First-principles data

[HSE06] MgPd2Au6 intermetallic [#136]: theoretical energy gap = 0.00 eV
[HSE06] SrPt5Ge3 (strontium platinum germanide) [#63]: theoretical energy gap = 0.00 eV
[r²SCAN+rVV10] SrHfBr6 (strontium hafnium bromide) [#12]: theoretical energy gap = 3.38 eV
[HSE06] Ba2PuO2(PO4)2 [#12]: theoretical energy gap = 3.09 eV
[r²SCAN] Hf3Pd4As4 [Pm]: theoretical energy gap = 0.00 eV
[HSE06] Cs2NbI2Br4 [I4/mmm]: theoretical energy gap = 1.10 eV
[HSE06] Na2CaIrO4 [P2/m]: theoretical energy gap = 1.25 eV
[r²SCAN+rVV10] La10Sb3Se7 [C2/m]: theoretical energy gap = 0.00 eV